Calculated properties

Crystal & Case & Functional & Shortest Cl-Zr bond length between adsorbate and surface [angstrom] & Shortest B-O bond length between adsorbate and surface [angstrom] & Shortest O-H···Cl hydrogen bond length, from surface H to acceptor Cl [angstrom] & Maximum adsorption-induced B–Cl bond length change [angstrom] \\
\hline
BCl3 adsorbed on hydroxylated monoclinic ZrO2(001) with 7.5 × 10¹⁴ bridging OH per cm² & molecular adsorption, coverage 0.93 nm⁻² & r²SCAN+rVV10 & 2.75 & 1.40 & 2.05 & 0.228 \\